{"formula": "Si(100)-(2×1), with one H on each dimer atom", "case": "reaction Si-H* + Zr(NMe2)4 → Si-Zr(NMe2)3* + HNMe2 (ligand exchange on a hydrogen-ended surface), 1.18 nm² cell", "xc": "rev-vdW-DF2//r2SCAN+rVV10", "remark": "not checked against measurements", "transition-state energy relative to the adsorbed state [eV]": 0.46, "transition state energy with respect to the isolated reactants [eV]": -0.17, "reverse barrier height with respect to the products in their adsorbed state [eV]": 0.49, "max(Ej − Ei) over all states i and later states j of the reaction path, including the desorbed state [eV]": 0.46}
{"formula": "non-crystalline SiO₂ with 4.1 surface OH groups per square nanometer", "case": "reaction O-H* + InMe3 → O-InMe2* + CH4 (InMe3 = trimethylindium), simulation cell cross-section 1.45 nm²", "xc": "optB88-vdW//r2SCAN+rVV10", "remark": "r2SCAN+rVV10 missed its lab check on barriers; one patch of a glass that a learned potential made; the slab has a lower form", "ΔE‡ (from the adsorbed state) [eV]": 0.14, "TS energy relative to separated reactants [eV]": -0.67}